- Nd2TeS2 (P-3m1), (0001) surface, ending in S over Nd: r2SCAN+rVV10 surface energy γ 0.62 J/m2
- orthorhombic TiNiIrPt(111) surface (Pmmm), TiNiIrPt-terminated, with TiNiIrPt beneath: DFT (r2SCAN) surface energy γ 2.38 J/m2
- monoclinic CaPdSi(100) surface (P2_1/c), CaSi-terminated, with Pd beneath: DFT (r2SCAN) surface energy γ 0.81 J/m2
- Co2TaGa (Fm-3m), (110) surface, ending in Co2TaGa over Co2TaGa: DFT (r2SCAN) surface energy γ 2.59 J/m2